With DFT (r2SCAN), we obtain for SrIr3 (space group R-3m) a formation energy of -0.20 eV per atom.
With DFT (r2SCAN), we obtain for CaLa12Co6 (space group Im-3) a formation energy of 0.02 eV per atom.
With DFT (r2SCAN), we obtain for Ti4MnRh3 (space group P4/mmm) a formation energy of -0.67 eV per atom.
With DFT (r2SCAN), we obtain for Ba(SCN)Cl (space group P2_1/m) a formation energy of -1.31 eV per atom.
Calculations on La2Ir2Ge (space group C2/c) with DFT (r2SCAN) yield a formation energy of -0.87 eV per atom.
With r2SCAN+rVV10, we obtain for C6H18MnN4Se3Sn (space group P-1) a formation energy of -0.26 eV per atom.
Calculations on BaIrBi3 (space group Pmn2_1) with r2SCAN+rVV10 yield a formation energy of -0.40 eV per atom.
Calculations on SmMoO4 (space group C2/c) with r2SCAN+U yield a formation energy of -2.88 eV per atom.
Calculations on LiNbBr6 (space group R-3) with r2SCAN+rVV10 yield a formation energy of -1.16 eV per atom.
Calculations on Ba3SnAs3 (space group Pnma) with r2SCAN+rVV10 yield a formation energy of -1.16 eV per atom.
With r2SCAN+rVV10, we obtain for HgCdI2 (space group R3m) a formation energy of -0.45 eV per atom.
With DFT (r2SCAN), we obtain for Fe6RhPt (space group P4/mmm) a formation energy of -0.16 eV per atom.
Calculations on Pt2HfO6 (space group P-31m) with DFT (r2SCAN) yield a formation energy of -1.61 eV per atom.
With DFT (r2SCAN), we obtain for FeNi4Ru (space group P-1) a formation energy of 0.02 eV per atom.
With r2SCAN+rVV10, we obtain for Cu(O2)F2 (space group C2/m) a formation energy of -1.09 eV per atom.
With DFT (r2SCAN), we obtain for Ca6InGa2 (space group Immm) a formation energy of -0.40 eV per atom.